WGe2 (space group I4/mmm) by BLYP -> volume per atom 16.5 Å3/atom
rhombohedral SrMnF$_{6}$ (space group No. 166) by PBEsol+SOC -> largest on-site spin moment 2.676 μB, largest orbital moment magnitude on any atom 0.021 μB